Simulation summary

We ran RPBE//rev-vdW-DF2 on atomic B adsorbed on Mo(110) precovered with 8.0 O per nm² (1.12 nm² cell) (remark: the same calculation in rev-vdW-DF2 missed its lab check on clean surfaces) and found that its formation energy referenced to gas-phase BH<sub>3</sub> and H<sub>2</sub> is -0.32 eV and its change in adsorption energy relative to the clean surface (positive = weaker binding) is 0.45 eV.

We ran rev-vdW-DF2 on CCHCHCCC adsorbed on Ru(10-11) (remark: this method missed its lab check) and found that its formation energy referenced to gas-phase CH<sub>4</sub> and H<sub>2</sub> is 5.25 eV.

We ran HSE06 on O at an interstitial site in amorphous InGaZnO<sub>4</sub> formed by cooling at 3 K/ps (at a site where it rests at charge 0 as a peroxide ion, with O bonded to In at 2.19 Å, In at 2.22 Å, Zn at 2.26 Å, and O bonded to Ga at 2.10 Å, Zn at 2.11 Å, Fermi level at the conduction band minimum, against ½O2) (remark: a learned potential made the glass; not checked against measurements, and a related check on crystals missed; one site in one model) and found that its formation energy at charge 0 is 1.00 eV and its formation energy at charge -2 is -1.12 eV.